Calculated properties

- amorphous hydrogenated silicon carbide (a-SiC:H) containing 42 at.% hydrogen (Si₄₀C₄₄H₆₀ model), reaction Si-Si + HBr → Si-Br + H-Si of one molecule with one Si-Si bond, at one 2.39 Å bond picked as typical, with the attacked Si bonded to 1 H, 2 C and 1 Si, and the leaving Si to 2 C and 2 Si at angles of 95°, 115° and 130° to the bond: r2SCAN+rVV10 (remark: the glass is a bond-switching model) zero-point correction to the energy of the molecule beside the bond before it reacts (relative to the free gas and the empty glass) 0.06 eV, zero-point correction to the reaction energy (from the free gas and the empty glass) 0.10 eV